Simulation summary

hexagonal Ga<sub>2</sub>O<sub>3</sub>(10-14) (space group P6<sub>3</sub>/mmc)
functional: r2SCAN meta-GGA
valence band maximum below the vacuum level: 7.32 eV

perovskite YTiO3 (space group Pnma), (010) surface
functional: r2SCAN meta-GGA
valence band maximum below the vacuum level: 3.23 eV

rhombohedral Ni<sub>6</sub>In<sub>2</sub>O<sub>9</sub>(2-1-16) (space group R-3)
functional: r²SCAN+U
valence band maximum below the vacuum level: 5.22 eV

monoclinic K<sub>2</sub>YBiTe<sub>4</sub>(111) (space group P2/m)
functional: r²SCAN+rVV10
valence band maximum below the vacuum level: 4.83 eV